DFT results

MnFe₇Pd₆Ni₂ in C2, monoclinic
functional: DFT (PBEsol)
remark: doubtful: the cell and its end members may not have kept one structure
energy of mixing from Mn4Pd3Ni and Fe4Pd3Ni in the I4/mmm structure: 10.36 meV/atom

Mn₂Fe₂Pd₃Ni in F222, orthorhombic
functional: BEEF-vdW
remark: doubtful: it includes the strain energy of another functional's geometry
energy of mixing from Mn4Pd3Ni and Fe4Pd3Ni in the I4/mmm structure: 49.87 meV/atom